Computed values

formula & space group & system & theory & result & measured \\
\hline
Sr$_{3}$BaO$_{3}$ & #44 & (001) plane strained biaxially by +1%, remaining dimensions unchanged & GGA-PBEsol & calculated minimum vertical band gap 0.230 eV & - \\
C$_{10}$H$_{16}$N$_{4}$O$_{4}$ & #14 & at 3 GPa & HSE06+D3(BJ) & calculated minimum vertical band gap 4.804 eV & - \\
Ca$_{4}$TeSF$_{4}$ & #65 & -1.2% uniaxial deformation along [010] & M11-L & calculated minimum vertical band gap 3.204 eV & - \\
Al5Ga3N8 & C222 & - & HSE & calculated minimum vertical band gap 3.770 eV & - \\
SrB$_{2}$PbO$_{6}$ & #148 & -1.5% (0001) biaxial strain & HSE & calculated minimum vertical band gap 4.535 eV; E$_{strained}$ − E$_{unstrained}$ 3.827 meV per atom; ⟨σ$_{∥}$⟩ (tension positive) -3.127 GPa & - \\
Bi$_{3}$Mg$_{4}$Cs & #123 & - & LAK & calculated minimum vertical band gap 0.827 eV & - \\
AgCuIn$_{2}$Te$_{4}$ & I$\bar{4}$, no. 82 & - & AM05 & calculated minimum vertical band gap 0.148 eV & - \\
Te2SeSO8 & Cm & +0.5% uniaxial strain along [010] & GLLB-SC & calculated minimum vertical band gap 4.941 eV & - \\
GaCd$_{2}$CuS$_{4}$ & #121 & - & GLLB-SC & calculated minimum vertical band gap 2.030 eV & - \\
ZnLiAs & #186 & - & GGA-PBEsol & calculated minimum vertical band gap 0.607 eV & ZnLiAs (F-43m): band gap = 1.51 eV \\
Ba3MgTa2O9 & P-3m1 & - & HSE & calculated minimum vertical band gap 5.110 eV & - \\
C12H12S4 & P21/c & at 8 GPa & DD-RSH-CAM & calculated minimum vertical band gap 2.183 eV & - \\
Cd4In2AsPN8 & Pm & - & M11 & calculated minimum vertical band gap 6.651 eV & - \\
Cs2GeF6 & Fm-3m & - & r²SCAN & calculated minimum vertical band gap 7.370 eV & - \\
Al$_{2}$GaAs$_{3}$ & #156 & (0001) plane strained biaxially by +3.6%, remaining dimensions unchanged & TPSSh & calculated minimum vertical band gap 1.290 eV & - \\
RbCs$_{3}$OBr$_{2}$ & #71 & - & AM05 & calculated minimum vertical band gap 0.717 eV & - \\